Computed values

Within DFT-r2SCAN, an Ag-for-Al substitution (AgAl) in alpha-Al2O3 (defect charge -2, Ag relaxes away from the ideal site) is found to have an on-site IFC of Ag (softest axis) of 5.5 eV/Å², an Ag self-force constant in the principal direction of intermediate stiffness of 19.1 eV/Å² and an on-site force constant of Ag along the stiffest direction of 19.1 eV/Å².
Within DFT-r2SCAN, an Ag-for-Ga substitution (AgGa) in wurtzite GaN in P63mc (q = -2) is found to have an on-site IFC of Ag (softest axis) of 5.6 eV/Å², an Ag self-force constant in the principal direction of intermediate stiffness of 5.6 eV/Å² and an on-site force constant of Ag along the stiffest direction of 7.6 eV/Å².